Calculated properties

Calculations on the •C≡Si3 defect near the SiO₂/4H-SiC(112̄0) interface (0.9 Å into the 4H-SiC from interface 2) with HSE06 hybrid DFT (remark: one site in one model; one charge is only metastable; this method failed its lab check) yield a defect level (+1/0) above EV of 4H-SiC of -0.11 eV, a +1/0 transition level below the CBM of 4H-SiC of 3.24 eV, a +1/0 CTL referenced to the VBM of amorphous SiO₂ of 2.00 eV and a trap level (+1/0) below EC of a-SiO₂ of 5.47 eV.